Compound; System; Method; Remark; Standard deviation of the full EPR spectrum due to In, Ga and H hyperfine splittings [mT]; Standard deviation σ of the entire In, Ga and H hyperfine pattern in ESR after removing the nucleus with the largest contribution [mT]; Spin-density participation ratio normalised to a cell of about 170 atoms
InGaZnO4 with an amorphous structure; "O vacancy holding one H (charge 0; as H on metal; the missing O was bonded to 2 In, 1 Ga and 1 Zn; nearest metals Ga at 2.1 Å, In at 2.2 Å, Zn at 2.3 Å, In at 2.3 Å and Zn at 3.3 Å)"; LAK on r2SCAN geometries; "not checked against measurements; a learned potential made the glass; the structure isn't a minimum in HSE06; it may ionize in a larger cell; this form is never the stable one in HSE06"; 709.2; 12.5; 0.031